Task: estimate the WC result for intermetallic VMoCo3Ni (space group C2, no. 5) (remark: doubtful: it includes the strain energy of another functional's geometry).
Answer: ΔE_mix vs. C2/m VMoNi4 and C2/m VMoCo4 7.683 meV atom⁻¹